{"compound": "bare monoclinic ZrO2(-111)", "system": "Ga atom (bonded to 3 C, and to O of the surface) of intact adsorbed GaMe3, coverage 0.75 per nm²", "method": "r²SCAN+rVV10", "shortest Ga–C bond length [angstrom]": 1.98, "longest Ga-C bond distance [angstrom]": 2.01, "d(Ga–O_surf) [angstrom]": 2.01, "vertical distance above the highest heavy atom of the adsorbate-free surface [angstrom]": 1.4}